r2SCAN+rVV10 run on Ta2Te3 (20-1) (C2/m) deposited on CdBr2 (0001) (P63mc) [4H polytype] (remark: this method failed a lab check: work of separation) finished: ideal work of separation (W_sep) = 0.214 J m-2
r2SCAN+rVV10 run on MgGeN2 (100) (Pna21) deposited on AgTaF6 (102) (P42/mcm) finished: ideal work of separation (W_sep) = 1.37 J m-2, minimum atom–atom distance between film and substrate = 1.96 Å, interfacial dipole = -2.00 eV